DFT results

(111)-oriented germanium in which every top surface atom carries one H atom, etch step Cl2(g) → Cl (on a further Ge) + Cl (on a further Ge), with the surface's Ge-Ge and Ge-Ge parted, and Ge-H formed (the first reaction of Cl2 near the Ge-Ge back bond of (*Ge)2GeCl2; once the site has reacted with 1 HCl), simulation box with 1.25 nm² in-plane area | r2SCAN+rVV10 (remark: its k-points omit Γ, so the gap may be too wide) | highest occupied level of the slab (before the step, relative to vacuum) -5.22 eV | lowest unoccupied level of the slab (before the step, relative to vacuum) -3.70 eV
gas-phase reaction WH2Cl3 + H2 → WH3Cl2 + HCl | ωB97X-D3(BJ) | H-H distance (reacting bond in the second reactant) 0.76 Å | H-H Mayer bond order (reacting bond in the second reactant) 1.00
wurtzite AlN in P63mc, Ga on Al's site next to Zn on Al's site, charge -1 | DFT-r2SCAN (remark: such values missed their lab check, which had only other elements) | initial-state Al 2p binding-energy shift from the perfect crystal (mean over 4 atoms 2.7 Å from the defect's centre) -0.64 eV | initial-state Al 2p binding-energy shift from the perfect crystal (one atom 3.8 Å from the defect's centre) -0.56 eV | initial-state Al 2p binding-energy shift from the perfect crystal (mean over 2 atoms 4.4 Å from the defect's centre) -0.56 eV
clean h-La2O3(0001) surface, O atom (bonded to C; O-C 1.14 Å) of intact adsorbed Mo(CO)6, adsorbate coverage of 0.83 per nm² | r2SCAN ΔSCF on r2SCAN+rVV10 geometries (remark: its lab check passed, but had no case like this; the substrate's O line converged slowly; a bond of the surface opens; a little less sure, as it converged slowly) | core-level O 1s binding-energy shift (relative to the substrate's own line) 4.94 eV | final-state (screening) part of the O 1s shift (relative to the substrate's own line) 1.10 eV
a Si vacancy near the interface of Si3N4 on Si(111), 0.7 Å into the Si from interface 1, at a site bonded to 1 N + 3 Si | DFT-HSE06 (remark: one site in one model; a nearby site is lower; a lower state of another sort isn't counted; this method missed its lab check) | effective correlation energy U (charge -1) 0.51 eV
β-Ga2O3 in C2/m, C on O's site next to interstitial H, on the O site with 3 Ga neighbours at a mean 1.91 Å, net spin 1 μB at charge +2 and 0 μB at charge +1, in a metastable form at charge +1 | HSE06 + one-dimensional multiphonon theory (remark: it has rearranged away from the named sites; one charge is never the lowest (negative U); the host also self-traps holes; the repulsion is overstated; depends on where the coupling is taken; such values missed their lab check badly, and real capture can be far faster) | direct multiphonon capture cross-section at 300 K (hole capture at charge +1) 3.8e-19 cm² | direct multiphonon capture cross-section at 150 K (hole capture at charge +1) 1.1e-20 cm² | direct multiphonon capture cross-section at 450 K (hole capture at charge +1) 2.3e-18 cm² | direct multiphonon capture coefficient at 300 K (hole capture at charge +1) 2.3e-12 cm³/s | activation energy of the capture cross-section near 300 K (hole capture at charge +1) 0.12 eV
Co substituting for Cu at the coincidence interface of Al-terminated θ-CuAl2(001) with Ti(0001), solute coverage 1 atom per 1.08 nm², 3:15 coincidence cell, 15° rotation, Ti strained 0.1% and -3.6% | DFT-r2SCAN (remark: this method missed its lab check; an idealized interface, with no sites tried inside the Ti; the partner has distorted; the host has moments that may be an artifact; the interface was relaxed in a higher electronic state; the conductor would break within itself first; the fracture surfaces are metastable) | Rice-Wang change in the work of separation per solute atom (negative if embrittling) (solute on the Ti fracture surface) 1.89 eV | change in the work of separation per area (solute on the Ti fracture surface) 0.28 J/m²
shorted capacitor of polar (Pca21) Hf0.5Zr0.5O2 (001) on Ti-ended TiN(111) and under Al(111), 8 cation planes thick, ordered alloy, rock-salt TiN and fcc Al strained to fit the film, abrupt single-domain model, polarization counted from cubic fluorite, polarized toward the top interface | PBEsol on r2SCAN+rVV10 geometries (remark: not checked against measurements; the top electrode is strained by up to 6.9%; an electrode reconstructed) | out-of-plane electric field in the film (negative if it opposes the polarization) 3.8 MV/cm
bare monoclinic HfO2(-111), one impact of a neutral 25 eV F atom, incident along the normal, on a line that passes 0.80 Å from O 1.2 Å below the top and 1.59 Å from Hf 1.2 Å below the top, slab at 0 K, depths below the host's highest atom, negative above it | r2SCAN molecular dynamics (remark: one trajectory, not a mean) | kinetic energy of the projectile (at 0.6 fs) 25.24 eV | kinetic energy of the projectile (at 4.5 fs) 25.42 eV | kinetic energy of the projectile (at 8.4 fs) 25.64 eV | kinetic energy of the projectile (at 12.3 fs) 25.72 eV | kinetic energy of the projectile (at 16.3 fs) 21.85 eV | kinetic energy of the projectile (at 21.2 fs) 9.74 eV
V2AlC in P63/mmc, Cl trapped at a vacancy of V, Cl next to 3 V, one Al atom moved from its own site to a site of V | RPBE on rescaled r2SCAN geometries (remark: not checked against measurements) | binding energy of interstitial Cl to the vacancy (positive if they attract, without zero-point energy) 3.49 eV | binding energy of interstitial Cl to the vacancy (positive if they attract, with zero-point energy from r2SCAN) 3.50 eV
rutile TiO2 in P42/mnm, Ni on Ti's site, charge -1, spin 1/2, about C2h symmetry, nucleus: O with 2 Ti at 1.87 Å and 1 Ni at 2.05 Å, 2.05 Å from the atom with the most spin, mean of 2 alike | r2SCAN on HSE06 geometries | quadrupole coupling eQVzz/h of ¹⁷O -2.43 MHz | net spin on the atom (in its Voronoi cell) 0.054 electrons
reaction Mo(C6H6)2* + O* → Mo(cyclo[CCHCHCHCHCH])(C6H6)* + OH* on Mo(321) precovered with 10.8 O per nm², slab area 1.67 × 10⁻¹⁴ cm² per cell | harmonic transition-state theory on rev-vdW-DF2 (remark: this method missed its lab check on clean surfaces' barriers; includes a transfer of charge that depends on the cell, and is probably overstated; an adsorbed state may be short-lived; it may split as it lands; the barrier may be too high, as the path starts above the reactants' lowest state; may be too fast, as any rise to the separated fragments isn't counted) | log10 of the forward rate constant in s⁻¹ (200 °C, per site at unit coverages) -12.2 | log10 of the forward rate constant in s⁻¹ (300 °C, per site at unit coverages) -8.0 | log10 of the forward rate constant in s⁻¹ (400 °C, per site at unit coverages) -5.0
O vacancy in amorphous In–Ga–Zn–O with a cation ratio In:Ga:Zn of 3:2:1, electron chemical potential at the CBM, ½O2 as the reservoir | DD-PBE0 (remark: a learned potential made the glass; not checked against measurements) | standard deviation over samples of the formation energy at the most stable site (charge +2) 0.27 eV
ZnInGaO4 in R3m, No. 160, Y substituting for In, ordered approximant, 1×10²⁶ neutral defects/m³ | HSE06 (partly with r2SCAN force constants) + T-matrix and Boltzmann transport (remark: the same calculation in r2SCAN missed its lab check; the real, disordered material conducts heat much less well) | mean phonon-defect scattering rate from the force-constant change alone (2 THz) 3.2 ns⁻¹
N substituting for Si, plus added H, near the SiO2/Si(001) interface in structural model 3, 0.8 Å into the a-SiO2 from interface 1 | DFT-r2SCAN (remark: one site in one model; includes a wider rearrangement of the stack; its rebonding leaves an atom further out short of a bond; not checked against measurements) | binding energy (positive if bound) relative to interstitial H 8.3 Å into the Si (Fermi level at the VBM of Si) 1.76 eV | binding energy (positive if bound) relative to interstitial H 8.3 Å into the Si (Fermi level at mid-gap of Si) 2.26 eV | binding energy (positive if bound) relative to interstitial H 8.3 Å into the Si (Fermi level at the CBM of Si) 2.09 eV
amorphous In-Ga-Zn-O (In:Ga:Zn = 2:3:1), In atom (with a share of the trapped electrons; neighbours O at 2.12, 2.18, 2.21 and 2.23 Å; nearest metal Ga at 2.61 Å; 1.56 Å from the defect) at an O vacancy with one H 4.2 Å away (charge -1; as H on metal; the missing O was bonded to 2 In and 2 Ga; the metals nearest to the vacant site are In at 1.6 Å, Zn at 1.8 Å, Ga at 1.9 Å, Ga at 3.1 Å and Ga at 3.6 Å) | DFT-r2SCAN (remark: such values missed their lab check, which had only other elements; a learned potential made the glass; it may ionize in a larger cell; metals trap two of the electrons, and in HSE06 such forms are almost never as stable as charge +1) | quadrupole coupling C_Q of ¹¹⁵In -189 MHz | field-gradient asymmetry η 0.89